Calculated properties

At the r²SCAN level, Fe dissolved in scandium trialuminide (Pm-3m) (rich limits from the elemental reference phases or the onset of spontaneous vacancy formation, neglecting secondary compound phases) (remark: this method missed its lab check) shows an Al-rich equilibrium activation enthalpy of diffusion via V_Al, with its most stable site as the zero of energy of 3.02 eV and a Sc-rich equilibrium activation enthalpy of diffusion via V_Al, with its most stable site as the zero of energy of 2.37 eV.